Calculated properties

isolated slab with 2 metal-atom layers built from bulk ferroelectric Pca21 HfO2 in the (111) orientation, c-axis polarization, per 45 Å² cell: 1 extra F⁻ on the positive side, 1 F in place of O on the negative side | r2SCAN+rVV10 (remark: not checked against measurements) | surface stress along the cell's 7.11 Å edge (positive if tensile): 3.71 N/m | surface stress perpendicular to the cell's 7.11 Å edge (positive if tensile): 3.17 N/m | magnitude of the shear surface stress along the cell's 7.11 Å edge: 0.09 N/m